DFT results

Ni$_3$PtCo$_2$Fe$_6$ (Pm), ε$_{biax}$ = -1.2% in the (001) plane | PBE | lattice parameter a: 5.695 Å | b-axis lattice constant: 3.530 Å | cell length c: 7.355 Å | crystallographic density D$_x$: 9.746 g/cm^3 | mean nearest-neighbour distance: 2.486 Å | distance from iron to the closest atom in its first coordination shell: 2.460 Å
SnSi4C5 (I-4m2), +3.6% shear strain between [100] and [001] | PBE (remark: without LO-TO splitting) | ω$_{max}$(Γ): 865 cm-1